{"compound": "amorphous InGaZnO4", "system": "hydroxyl's O at interstitial H (charge -1; with two electrons trapped on metals)", "method": "LAK ΔSCF on r2SCAN geometries", "remark": "a learned potential made the glass; some sites may ionize in a larger cell; some sites aren't minima in HSE06; most sites include a lasting rearrangement of the glass; most sites are probably less stable than at charge +1", "scatter (1σ) of the core-level O 1s binding-energy shift (over 64 sites) [eV]": 0.47}